DFT results

r2SCAN run on amorphous indium gallium oxide with an atomic In:Ga ratio of 1:5, O atom (bonded to 1 In and 2 Ga; 3.92 Å from the defect) at an O vacancy (charge 0; the missing O was bonded to 3 Ga; nearest metals Ga at 1.5 Å, Ga at 1.5 Å, Ga at 3.4 Å, Ga at 3.7 Å and Ga at 3.7 Å) (remark: such values missed their lab check; a learned potential made the glass; includes a lasting rearrangement of the glass) finished: C_Q(¹⁷O) = 5.36 MHz, quadrupolar asymmetry = 0.34
HSE06 on r2SCAN geometries run on amorphous indium zinc oxide with an atomic In:Zn ratio of 1:5, O atom (bonded to 4 Zn at 1.89 to 2.02 Å), defect-free, quenched sample 3 (remark: such values missed their lab check; a learned potential made the glass) finished: C_Q(¹⁷O) = 1.49 MHz
r2SCAN run on amorphous indium gallium oxide with an atomic In:Ga ratio of 1:1, O atom (bonded to 3 Ga; 3.68 Å from the defect) at an O vacancy (charge +2; the missing O was bonded to 3 Ga; nearest metals Ga at 2.0 Å, Ga at 2.2 Å, Ga at 2.3 Å, Ga at 3.2 Å and In at 3.5 Å) (remark: such values missed their lab check; a learned potential made the glass) finished: C_Q(¹⁷O) = 5.12 MHz, quadrupolar asymmetry = 0.68
HSE06 on r2SCAN geometries run on amorphous In-Ga-Zn oxide (In:Ga:Zn = 5:1:6), O atom (bonded to 3 In; 3.56 Å from the defect) at interstitial H (charge -1; as H on metal; nearest metals Zn at 1.6 Å, In at 2.0 Å, In at 3.3 Å, In at 3.3 Å and Zn at 3.4 Å) (remark: such values missed their lab check; a learned potential made the glass; usually not the lowest form at this charge) finished: C_Q(¹⁷O) = 5.17 MHz
r2SCAN run on amorphous In-Ga-Zn-O (In:Ga:Zn = 4:1:1), O atom (bonded to 1 In, 1 Ga and 1 Zn at 1.80 to 2.15 Å), defect-free, quenched sample 6 (remark: such values missed their lab check; a learned potential made the glass) finished: C_Q(¹⁷O) = 5.77 MHz, quadrupolar asymmetry = 0.37
HSE06 on r2SCAN geometries run on amorphous InGaZnO4 of low density (5.24 g/cm³), O atom (bonded to 3 In; 3.52 Å from the defect) at an O vacancy with one H 4.2 Å away (charge -1; as H on metal; the missing O was bonded to 2 In and 1 Zn; the metals nearest to the vacant site are In at 1.6 Å, In at 1.8 Å, Zn at 2.2 Å, Zn at 2.6 Å and In at 3.4 Å) (remark: such values missed their lab check; a learned potential made the glass; metals trap two of the electrons, and in HSE06 such forms are almost never as stable as charge +1; the sign means little, as η is near 1) finished: C_Q(¹⁷O) = 2.05 MHz
r2SCAN run on amorphous gallium zinc oxide with an atomic Ga:Zn ratio of 5:1, O atom (bonded to 2 Ga and 1 Zn; 2.76 Å from the defect) at an O vacancy with one H 2.0 Å away (charge -1; as H on metal; the missing O was bonded to 3 Ga; the metals nearest to the vacant site are Ga at 1.2 Å, Ga at 1.5 Å, Ga at 2.9 Å, Ga at 3.3 Å and Ga at 3.5 Å) (remark: such values missed their lab check; a learned potential made the glass; metals trap two of the electrons; includes a lasting rearrangement of the glass) finished: C_Q(¹⁷O) = -5.61 MHz, quadrupolar asymmetry = 0.53
r2SCAN run on amorphous In-Ga-Zn-O (In:Ga:Zn = 1:2:1), O atom (bonded to 2 In and 1 Ga; 3.31 Å from the defect) at interstitial H (charge +1; as a hydroxyl; nearest metals In at 2.6 Å, Zn at 2.7 Å, In at 2.8 Å, Zn at 2.9 Å and In at 3.0 Å) (remark: such values missed their lab check; a learned potential made the glass) finished: C_Q(¹⁷O) = 5.48 MHz, quadrupolar asymmetry = 0.59
r2SCAN run on amorphous gallium zinc oxide with an atomic Ga:Zn ratio of 1:2, O atom (bonded to 2 Ga and 1 Zn; 3.08 Å from the defect) at an O vacancy holding one H (charge -1; as H on metal; the missing O was bonded to 1 Ga and 2 Zn; nearest metals Zn at 1.5 Å, Ga at 1.6 Å, Zn at 1.9 Å, Ga at 3.2 Å and Zn at 3.2 Å) (remark: such values missed their lab check; a learned potential made the glass; metals trap two of the electrons, and in HSE06 such forms are almost never as stable as charge +1) finished: C_Q(¹⁷O) = 4.59 MHz, quadrupolar asymmetry = 0.58
HSE06 on r2SCAN geometries run on a-In2O3, O atom (bonded to 3 In; 2.75 Å from the defect) (the lower in coupling of 2 such) at interstitial H (charge -1; as H on metal; nearest metals In at 2.1 Å, In at 2.2 Å, In at 2.4 Å, In at 2.5 Å and In at 3.2 Å) (remark: such values missed their lab check; a learned potential made the glass; usually not the lowest form at this charge; includes a lasting rearrangement of the glass) finished: C_Q(¹⁷O) = 5.55 MHz
LAK on r2SCAN geometries run on amorphous indium gallium oxide with an atomic In:Ga ratio of 1:2, O atom (bonded to 1 In and 2 Ga; 2.24 Å from the defect) at an O vacancy holding one H (charge -1; as H on metal; the missing O was bonded to 3 Ga; nearest metals Ga at 1.6 Å, In at 2.2 Å, Ga at 2.3 Å, Ga at 2.9 Å and Ga at 3.4 Å) (remark: such values missed their lab check; a learned potential made the glass; metals trap two of the electrons, and in HSE06 such forms are almost never as stable as charge +1) finished: C_Q(¹⁷O) = 6.20 MHz
HSE06 on r2SCAN geometries run on amorphous In-Ga-Zn oxide (In:Ga:Zn = 2:3:1), O atom (bonded to 3 Ga; 2.97 Å from the defect) at an O vacancy (charge +2; the missing O was bonded to 1 In, 2 Ga and 1 Zn; nearest metals Zn at 2.2 Å, Ga at 2.3 Å, Ga at 2.3 Å, In at 2.5 Å and Ga at 3.3 Å) (remark: such values missed their lab check; a learned potential made the glass; includes a lasting rearrangement of the glass) finished: C_Q(¹⁷O) = 6.73 MHz
HSE06 on r2SCAN geometries run on a-Ga2O3, O atom (bonded to 3 Ga; 2.66 Å from the defect) at interstitial H (charge -1; as H on metal; nearest metals Ga at 1.5 Å, Ga at 2.6 Å, Ga at 2.6 Å, Ga at 2.7 Å and Ga at 3.4 Å) (remark: such values missed their lab check; a learned potential made the glass; usually not the lowest form at this charge) finished: C_Q(¹⁷O) = 5.52 MHz
r2SCAN run on amorphous In-Ga-Zn-O (In:Ga:Zn = 2:1:2), O atom (bonded to 1 In, 2 Ga and 1 Zn; 2.68 Å from the defect) at interstitial H (charge -1; as H on metal; nearest metals Zn at 1.7 Å, Zn at 1.8 Å, In at 3.0 Å, Ga at 3.0 Å and In at 3.2 Å) (remark: such values missed their lab check; a learned potential made the glass; usually not the lowest form at this charge) finished: C_Q(¹⁷O) = -2.15 MHz, quadrupolar asymmetry = 0.82
LAK on r2SCAN geometries run on amorphous In-Ga-Zn-O (In:Ga:Zn = 3:2:1), O atom (bonded to 1 In and 2 Ga; to 3 In and 1 Ga without the defect; 3.45 Å from the defect) at an O vacancy holding two H (charge 0; as two H on metals; the missing O was bonded to 2 In and 2 Ga; nearest metals Ga at 1.6 Å, Ga at 1.9 Å, In at 2.9 Å, In at 3.4 Å and In at 3.5 Å) (remark: such values missed their lab check; a learned potential made the glass; includes a lasting rearrangement of the glass) finished: C_Q(¹⁷O) = 3.79 MHz
HSE06 on r2SCAN geometries run on amorphous In-Ga-Zn-O (In:Ga:Zn = 3:1:1), O atom (bonded to 2 In, 1 Ga and 1 Zn; 3.60 Å from the defect) at an O vacancy (charge +2; the missing O was bonded to 1 In and 2 Ga; nearest metals Ga at 2.1 Å, Ga at 2.2 Å, In at 2.8 Å, In at 3.4 Å and In at 3.5 Å) (remark: such values missed their lab check; a learned potential made the glass) finished: C_Q(¹⁷O) = 3.93 MHz
HSE06 on r2SCAN geometries run on amorphous indium zinc oxide with an atomic In:Zn ratio of 2:1, O atom (bonded to 2 In and 2 Zn; 3.34 Å from the defect) at an O vacancy (charge 0; the missing O was bonded to 3 In and 1 Zn; nearest metals In at 1.7 Å, In at 2.2 Å, Zn at 2.3 Å, In at 2.7 Å and Zn at 3.4 Å) (remark: such values missed their lab check; a learned potential made the glass; it may ionize in a larger cell) finished: C_Q(¹⁷O) = 2.22 MHz
r2SCAN run on amorphous indium zinc oxide with an atomic In:Zn ratio of 1:3, O atom (bonded to 1 In and 3 Zn; 3.75 Å from the defect) at interstitial H (charge -1; as a hydroxyl; nearest metals Zn at 2.2 Å, Zn at 2.4 Å, Zn at 2.5 Å, Zn at 2.5 Å and Zn at 2.6 Å) (remark: such values missed their lab check; a learned potential made the glass; it may ionize in a larger cell; metals trap two of the electrons, and in HSE06 such forms are almost never as stable as charge +1) finished: C_Q(¹⁷O) = 2.63 MHz, quadrupolar asymmetry = 0.54
LAK on r2SCAN geometries run on amorphous In-Ga-Zn-O (In:Ga:Zn = 1:4:1), O atom (bonded to 2 Ga and 1 Zn; to 1 In, 2 Ga and 1 Zn without the defect; 1.88 Å from the defect) at interstitial H (charge +1; as a hydroxyl; nearest metals Ga at 2.4 Å, Ga at 2.4 Å, Ga at 2.8 Å, Zn at 2.9 Å and Ga at 3.0 Å) (remark: such values missed their lab check; a learned potential made the glass; the sign means little, as η is near 1) finished: C_Q(¹⁷O) = 3.89 MHz
HSE06 on r2SCAN geometries run on amorphous indium zinc oxide with an atomic In:Zn ratio of 1:2, O atom (bonded to 1 In and 3 Zn; 2.98 Å from the defect) at an O vacancy holding one H (charge +1; as H on metal; the missing O was bonded to 1 In and 3 Zn; nearest metals Zn at 1.9 Å, Zn at 1.9 Å, In at 2.4 Å, Zn at 2.8 Å and In at 3.0 Å) (remark: such values missed their lab check; a learned potential made the glass; includes a lasting rearrangement of the glass) finished: C_Q(¹⁷O) = -2.17 MHz
r2SCAN run on amorphous Ga-Zn oxide (Ga:Zn = 1:5), O atom (bonded to 1 Ga and 3 Zn at 1.88 to 2.34 Å), defect-free, quenched sample 4 (remark: such values missed their lab check; a learned potential made the glass; the sign means little, as η is near 1) finished: C_Q(¹⁷O) = 3.28 MHz, quadrupolar asymmetry = 0.94
LAK on r2SCAN geometries run on amorphous gallium zinc oxide with an atomic Ga:Zn ratio of 1:1, O atom (bonded to 2 Ga and 1 Zn; 3.87 Å from the defect) at an O vacancy holding one H (charge -1; as H on metal; the missing O was bonded to 2 Ga and 2 Zn; nearest metals Ga at 1.1 Å, Ga at 1.7 Å, Zn at 2.3 Å, Zn at 2.4 Å and Zn at 3.5 Å) (remark: such values missed their lab check; a learned potential made the glass; metals trap two of the electrons) finished: C_Q(¹⁷O) = 4.89 MHz
HSE06 on r2SCAN geometries run on amorphous In-Ga-Zn-O (In:Ga:Zn = 1:1:2), O atom (bonded to 1 In, 1 Ga and 1 Zn at 1.82 to 2.12 Å), defect-free, quenched sample 8 (remark: such values missed their lab check; a learned potential made the glass) finished: C_Q(¹⁷O) = 5.62 MHz
LAK on r2SCAN geometries run on amorphous indium gallium oxide with an atomic In:Ga ratio of 2:1, O atom (bonded to 2 In and 1 Ga; to 3 In and 1 Ga without the defect; 1.78 Å from the defect) at an O vacancy (charge +2; the missing O was bonded to 2 In and 1 Ga; nearest metals Ga at 2.0 Å, In at 2.3 Å, In at 2.5 Å, Ga at 2.7 Å and In at 3.0 Å) (remark: such values missed their lab check; a learned potential made the glass) finished: C_Q(¹⁷O) = 4.48 MHz
HSE06 on r2SCAN geometries run on amorphous indium gallium oxide with an atomic In:Ga ratio of 3:1, O atom (bonded to 4 In; 3.14 Å from the defect) at interstitial H (charge -1; as H on metal; nearest metals In at 1.8 Å, In at 2.1 Å, In at 2.3 Å, In at 2.8 Å and In at 3.5 Å) (remark: such values missed their lab check; a learned potential made the glass; usually not the lowest form at this charge) finished: C_Q(¹⁷O) = 3.37 MHz
HSE06 on r2SCAN geometries run on amorphous In-Zn oxide (In:Zn = 1:1), O atom (bonded to 2 In and 2 Zn; 2.94 Å from the defect) at an O vacancy holding two H (charge +2; as one H on metal and a hydroxyl; the missing O was bonded to 3 In; nearest metals In at 1.9 Å, In at 2.3 Å, In at 2.7 Å, Zn at 3.3 Å and Zn at 3.4 Å) (remark: such values missed their lab check; a learned potential made the glass; includes a lasting rearrangement of the glass) finished: C_Q(¹⁷O) = 2.32 MHz
r2SCAN run on amorphous In-Ga-Zn-O (In:Ga:Zn = 10:1:1), O atom (bonded to 3 In; 2.81 Å from the defect) at an O vacancy holding one H (charge -1; as H on metal; the missing O was bonded to 3 In; nearest metals In at 1.8 Å, In at 2.2 Å, In at 2.2 Å, In at 2.9 Å and In at 3.6 Å) (remark: such values missed their lab check; a learned potential made the glass; it may ionize in a larger cell; metals trap two of the electrons, and in HSE06 such forms are almost never as stable as charge +1) finished: C_Q(¹⁷O) = 6.04 MHz, quadrupolar asymmetry = 0.26
r2SCAN run on amorphous Ga-Zn oxide (Ga:Zn = 2:1), O atom (bonded to 2 Ga and 1 Zn; 3.83 Å from the defect) at interstitial H (charge -1; as a hydroxyl; nearest metals Ga at 2.4 Å, Ga at 2.4 Å, Ga at 2.7 Å, Zn at 2.8 Å and Ga at 3.1 Å) (remark: such values missed their lab check; a learned potential made the glass; metals trap two of the electrons; includes a lasting rearrangement of the glass) finished: C_Q(¹⁷O) = 4.69 MHz, quadrupolar asymmetry = 0.82